First-principles data

intermetallic W₅Mo (#12); vdW-DF2; D(E) averaged from about 0.2 eV below to about 0.2 eV above EF 0.505 states/eV per atom
barium bismuth fluoride (BaBi₂F₁₂) (#2), O on the F site (site 4 of 6), substitution level 1/24; r²SCAN+D3(BJ)-ATM; substitution energy E_sub 3.3 eV
intermetallic ScTiPd₂ (#123), (110) surface plane, 4.5 Å thick layer; r2SCAN; surface formation energy 1.4 J m-2
MnAsSe₄, 2D sheet; r2SCAN; vacuum work function 5.5 eV
Cr₃CN (#63), P on the N site, substitution level 1/6; HSE06; substitution energy E_sub 2.4 eV
YFe2Ge2 (I4/mmm), Al substituting for Fe, 1 in 10; PBEsol; D(E) averaged from about 0.4 eV below to about 0.4 eV above EF 0.894 states/eV per atom; spin polarisation in the vicinity of the Fermi level -33.43 %; cell spin magnetic moment 6.45 Bohr magnetons; highest spin magnetic moment among all atomic sites 1.094 Bohr magnetons
intermetallic Co₂CuAl₂ (#69); PBEsol; V/N 12 Å^3/atom
Ba8Au2P (C2/m), (100) surface, 13.2 Å film; PET-OMAD-S (machine-learned potential); surface formation energy 0.1 J m-2